PbCN2 in Pnma, no. 62, 2D sheet, 1 monolayer by r2SCAN+rVV10 -> cleavage energy E_cl 0.41 J/m^2
AgBrCl in Cm, no. 8, 2D sheet, N = 4 layers by r2SCAN+D3(BJ) -> cleavage energy E_cl 0.27 J/m^2
BiSb2Te4 in R-3m, no. 166, 2D sheet, N = 2 layers by DFT (LDA) (remark: doubtful: differences from other cells or methods may come from unequal k-meshes, smearings or other settings) -> cleavage energy E_cl 0.39 J/m^2
ordered Zr0.75Ti0.25S2 in R-3m, no. 166, 2D sheet, N = 2 layers by rVV10 -> cleavage energy E_cl 0.36 J/m^2
Ti2PSe2 in R-3m, no. 166, 2D sheet, 1 monolayer by rVV10 -> cleavage energy E_cl 0.49 J/m^2
HfSnPtS6 in P312, no. 149, 2D sheet, 1 monolayer by r2SCAN+rVV10+SOC -> cleavage energy E_cl 0.25 J/m^2
PtV2Se6 in C2/m, no. 12, 2D sheet, N = 2 layers by rVV10 -> cleavage energy E_cl 0.53 J/m^2
Pb2Bi2S5 in P-3m1, no. 164, 2D sheet, 1 monolayer by r2SCAN+rVV10 -> cleavage energy E_cl 0.28 J/m^2
ZrReS4 in C2/m, no. 12, 2D sheet, N = 2 layers by rVV10 -> cleavage energy E_cl 0.45 J/m^2
SiSSe in P21/c, sheet, 1 layer by r2SCAN+D3(BJ) -> cleavage energy E_cl 0.22 J/m^2
Mg2Ga2S2Se3 in P-3m1, no. 164, 2D sheet, 1 monolayer by rVV10 -> cleavage energy E_cl 0.32 J/m^2
TaVMo2O11 in R3m, no. 160, 2D sheet, N = 2 layers by r2SCAN+D3(BJ) -> cleavage energy E_cl 0.58 J/m^2